## a single In adatom at an A step (with a square microfacet) of Hf(0001)
PBEsol results
remark: the same calculation in r2SCAN+rVV10 missed its lab check on barriers
energy barrier for adatom hops across the upper terrace: 0.129 eV
activation energy for adatom hopping along the foot of the step: 0.378 eV
hopping barrier for interlayer transport down the step, measured from the upper-edge site: 0.796 eV
step-edge (Ehrlich–Schwoebel) barrier for interlayer hopping, descent saddle minus terrace saddle: 0.753 eV
exchange barrier for interlayer transport down the step, measured from the upper-edge site: 0.482 eV
E_ES (exchange), descent saddle relative to terrace saddle: 0.439 eV

## isolated Pt adatom at the A-type step (square microfacet) of Ir(111)
r²SCAN+rVV10 results
remark: this method missed its lab check on barriers
energy barrier for adatom hops across the upper terrace: 0.305 eV
activation energy for adatom hopping along the foot of the step: 0.872 eV
hopping barrier for interlayer transport down the step, measured from the upper-edge site: 0.386 eV
step-edge (Ehrlich–Schwoebel) barrier for interlayer hopping, descent saddle minus terrace saddle: -0.122 eV
exchange barrier for interlayer transport down the step, measured from the upper-edge site: 0.740 eV
E_ES (exchange), descent saddle relative to terrace saddle: 0.232 eV

## a single Zr adatom at an A step (with a square microfacet) of Rh(111)
RPBE results
remark: the same calculation in r2SCAN+rVV10 missed its lab check on barriers
energy barrier for adatom hops across the upper terrace: 0.269 eV
activation energy for adatom hopping along the foot of the step: 0.375 eV
hopping barrier for interlayer transport down the step, measured from the upper-edge site: 0.779 eV
step-edge (Ehrlich–Schwoebel) barrier for interlayer hopping, descent saddle minus terrace saddle: 0.821 eV
exchange barrier for interlayer transport down the step, measured from the upper-edge site: 0.313 eV
E_ES (exchange), descent saddle relative to terrace saddle: 0.354 eV

## a single Ta adatom at an A step (with a square microfacet) of Pd(111)
RPBE results
remark: the same calculation in r2SCAN+rVV10 missed its lab check on barriers; the adatom is metastable, as it's lower once it enters or rearranges the surface; the slab's magnetism may be an artefact
energy barrier for adatom hops across the upper terrace: 0.167 eV
activation energy for adatom hopping along the foot of the step: 0.829 eV
hopping barrier for interlayer transport down the step, measured from the upper-edge site: 1.751 eV
step-edge (Ehrlich–Schwoebel) barrier for interlayer hopping, descent saddle minus terrace saddle: 1.584 eV
exchange barrier for interlayer transport down the step, measured from the upper-edge site: 0.319 eV
E_ES (exchange), descent saddle relative to terrace saddle: 0.152 eV

## isolated Cr adatom at the A-type step (square microfacet) of Ag(111)
r²SCAN+rVV10 results
remark: this method missed its lab check on barriers
energy barrier for adatom hops across the upper terrace: 0.052 eV
activation energy for adatom hopping along the foot of the step: 0.254 eV
hopping barrier for interlayer transport down the step, measured from the upper-edge site: 0.454 eV
step-edge (Ehrlich–Schwoebel) barrier for interlayer hopping, descent saddle minus terrace saddle: 0.442 eV
exchange barrier for interlayer transport down the step, measured from the upper-edge site: 0.330 eV
E_ES (exchange), descent saddle relative to terrace saddle: 0.318 eV